DFT results

WMo3Se2Te6 in Imm2, orthorhombic
functional: rVV10
longest distance from W to its first shell of neighbours: 2.758 Å

WFe in Cmmm, orthorhombic
functional: DFT (PBEsol)
longest distance from W to its first shell of neighbours: 3.129 Å

WMo2ReS8 in Pmm2, +1.2% uniaxial strain along [010]
functional: rev-vdW-DF2
longest distance from W to its first shell of neighbours: 2.413 Å
mean transverse strain: -0.071 %

W2TiMoSe8 in Pmm2, orthorhombic, +1% (010) biaxial strain
functional: r2SCAN+D3(BJ)
longest distance from W to its first shell of neighbours: 2.542 Å
strain normal to the (010) plane: -0.434 %

Ta5WC6 in Cmmm, orthorhombic, under uniaxial strain of -1% in the [001] direction
functional: DFT (PBE)
longest distance from W to its first shell of neighbours: 2.239 Å
mean transverse strain: 0.117 %

TiW4 in Fmmm, orthorhombic, +1.6% (001) biaxial strain
functional: DFT (PBEsol)
longest distance from W to its first shell of neighbours: 2.780 Å
strain normal to the (001) plane: -1.395 %

tungsten difluoride dioxide (WO2F2) in Pmc21, orthorhombic, -2% (100) biaxial strain
functional: rev-vdW-DF2
remark: doubtful
longest distance from W to its first shell of neighbours: 2.034 Å

WMoO6 in P21/m, -2.4% uniaxial strain along [010]
functional: rev-vdW-DF2
longest distance from W to its first shell of neighbours: 2.070 Å
mean transverse strain: 1.319 %